Calculated properties

La2Cu2AlInGa4 (space group Pmm2), +1.5% biaxial strain in the (100) plane; vdW-DF-C09; density of states within about 0.2 eV of the Fermi level: 0.291 states/eV per atom
tetragonal CaLaMg (space group I4mm, No. 107); rMS-RPBEl; density of states within about 0.2 eV of the Fermi level: 1.177 states/eV per atom; mean Fermi velocity: 2.468 10⁵ m/s